{"formula": "SrFeCl4", "sg": "I4_122, No. 98", "xc": "r2SCAN+U+rVV10", "mean Bader atomic volume of strontium [Å³]": 18.4, "mean Bader atomic volume of iron [Å³]": 13.8, "mean Bader atomic volume of chlorine [Å³]": 34.5}
{"formula": "Fr2TlMo3F12", "sg": "R-3m, No. 166", "xc": "r2SCAN+U", "hole effective mass mh* in the (001) plane [m_e]": 3.0, "c-axis hole effective mass [m_e]": 19}